Computed values

antipolar orthorhombic (Pbca) HfO2 with Gd on 6.25% of the cation sites, Sc on 6.25% of the cation sites and compensating vacancies on 3.12% of the O sites, stress-free, one quasi-random Hf28Gd2Sc2O62 cell by r2SCAN+rVV10 -> mean net Bader charge of Gd 2.22 e, mean net Bader charge of Hf 2.72 e, mean net Bader charge of Sc 2.13 e, mean net Bader charge of O -1.37 e